First-principles data

At the BEEF-vdW level, tetragonal BaSrMg2Si2 (P4mm) (-2.4% uniaxial deformation along [100]) shows a density of states N(E) averaged over approximately EF ± 0.2 eV of 0.084 states/eV per atom, a strain energy Es of 3.784 meV/atom and a longitudinal stress in uniaxial tension (+) or compression (−) of -1.865 GPa.
According to LDA, trigonal CuAu5Ga2Bi2 (P3m1) has a density of states N(E) averaged over approximately EF ± 0.2 eV of 0.349 states/eV per atom.
According to r²SCAN, tetragonal La2Mg5Si3 (P4mm) has a density of states N(E) averaged over approximately EF ± 0.2 eV of 0.361 states/eV per atom.
At the MS-PBEl level, orthorhombic Zn2GaGe (Pmma) shows a density of states N(E) averaged over approximately EF ± 0.2 eV of 0.327 states/eV per atom.
At the HSE06 level, Gd3SnC (Pm-3m) shows a density of states N(E) averaged over approximately EF ± 0.2 eV of 0.255 states/eV per atom, a spin polarisation of the electronic states near the Fermi level of 42.04 % and a largest atomic spin magnetic moment of 6.984 Bohr magnetons.
At the r²SCAN level, orthorhombic Mg2Pt4B (Cmmm) shows a density of states N(E) averaged over approximately EF ± 0.2 eV of 0.285 states/eV per atom.
According to LDA (VWN), tetragonal SrPd2SnP (I4mm) (+2.4% equibiaxial strain in (001)) has a density of states N(E) averaged over approximately EF ± 0.2 eV of 0.429 states/eV per atom.
According to PBEsol, CoNiAl2 (I4/mmm) has a density of states N(E) averaged over approximately EF ± 0.2 eV of 0.691 states/eV per atom.